Computed values

Compound  Symmetry  System  observed  Method  Remark  Result
CoPtMnNi  P4mm  -  -  PBE  -  net magnetization 1.27 Bohr magnetons per atom
TiSSe  -  two-dimensional crystal  -  PBEsol  -  mean in-plane stiffness (2D Young's modulus) 75.14 N/m
GaAl2N3  P3m1  (10-10) in-plane biaxial strain of +1.5%, no out-of-plane cell relaxation  -  PBEsol  doubtful  reciprocal of the direction-averaged inverse hole effective mass 0.545 m₀
Ca2Fe3O5  C2/m  -  -  PBE+U  -  mean atomic volume 12.4 Å³/atom
ordered FeSe0.5Te0.5  P4/nmm  -  -  PBE+D3(BJ)  -  calculated bandgap energy 0.00 eV
AuNiS2  R-3m  -  -  PBEsol  -  electronic DOS in a window of about ±0.4 eV centered on the Fermi energy 0.565 states/eV per atom
Cd3S2Se  P3m1  +2% uniaxial strain along [0001], other dimensions held  -  HSE06@PBE  -  calculated smallest direct gap 1.378 eV
rock-salt ZnO  Fm-3m  -2% biaxial strain in the (111) plane  -  SevenNet-l3i5 (machine-learned potential)  -  E(ε) − E(0) 7.562 meV per atom; mean in-plane normal stress in the tension-positive convention -6.062 GPa
TlMnF3  Pm-3m  +1.5% uniaxial strain along [001]  unstrained TlMnF3 (cubic perovskite, Pm-3m): ordered moment = 4.9 μB (for Mn, 4.2 K, neutron diffraction)  r²SCAN  -  highest spin magnetic moment among all atomic sites 4.578 μB; E(ε) − E(0) 0.784 meV per atom; uniaxial stress (tension positive) 1.302 GPa
OsTeSe  Pmn2_1  -  -  GW (G₀W₀@PBE)  -  calculated bandgap energy 0.60 eV
TaW2Mo3C6  P3m1  -  -  PBEsol  -  mean atomic volume 10.4 Å³/atom
ordered In0.5Ga0.5P  R3m  in the InGaAs2 lattice  unstrained In0.5Ga0.5P (CuPt-ordered, R3m): band gap = 1.85 eV (298 K, ordered alloy, smallest gap observed)  LDA  doubtful: the gap is so narrow that the bands may be crossed or inverted  calculated bandgap energy 0.13 eV
CdPbSi2O7  C2  -  -  MACE-MPA-0 (machine-learned potential)  without LO-TO splitting  highest-frequency Γ mode without LO–TO splitting 1038 1/cm
ordered Sr0.5Ba0.5ZrO3  P4/mmm  ε = +1.5% along [100], all other strain components zero  -  PBE0@PBE  -  calculated smallest direct gap 6.081 eV
ordered GeTe0.75S0.25  -  two-dimensional crystal  -  PBE+rVV10L  -  calculated bandgap energy 0.85 eV
La2TiFeO6  R-3  biaxially strained by -2% in the (0001) plane  -  MS2  -  highest spin magnetic moment among all atomic sites 0.084 μB